We ran DFT (PBEsol) on BaAu2Ge2 (I4/mmm) and found that its volume is 22.2 Å3/atom.
We ran HSE06+D3 on Cu2TeI6 (R-3) and found that its calculated band gap is 2.11 eV.
When Al4N3P (Pm) (+3% biaxial strain in the (001) plane) is calculated with HISS (remark: without LO-TO splitting), the maximum zone-center phonon frequency (no LO-TO splitting) is 725 1/cm.
When AlB2N3 (P3m1) (at 1.5 GPa) is calculated with rSCAN, the calculated band gap is 3.66 eV.